With DFT-r2SCAN, we obtain for Mg4AlSbTe4 (space group R3m) a net magnetic moment μ of 0.0 Bohr magnetons per atom.
Calculations on MgYCsTe$_{3}$ (space group No. 63) with DFT-PBE yield a net magnetic moment μ of 0.0 Bohr magnetons per atom.
With DFT-r2SCAN, we obtain for Sm$_{2}$O$_{3}$ (space group No. 167) (remark: 4f moments left out) a net magnetic moment μ of 0.0 Bohr magnetons per atom.
With r2SCAN+rVV10, we obtain for V3O6(AsO4) (space group P-4m2) a net magnetic moment μ of 0.0 Bohr magnetons per atom.